Computed values

formula & symmetry & theory & cell volume per atom [Å^3/atom] \\
\hline
Cs2TiSe3 & No. 12 & DFT-PBE & 40.9 \\
K2NaNiF6 & No. 139 & DFT-r2SCAN & 13.6 \\